Task: estimate the DFT-LDA result for Ag4 Mg1 Ti1 (space group #65).
Answer: V/N 16.1 Å³ per atom

Q: What does DFT (r2SCAN) give for Ca1 Cl6 Li2 Pb1 (space group #146) (-3% uniaxial strain along [0001])?
A: The V/N is 23.5 Å³ per atom.